[LDA] trigonal In2PI (P3m1), under 4.5 GPa: calculated VBM–CBM gap = 0.00 eV
[PBEsol] monoclinic In4Ag3Sb (Pm): V/N = 22.4 A^3/atom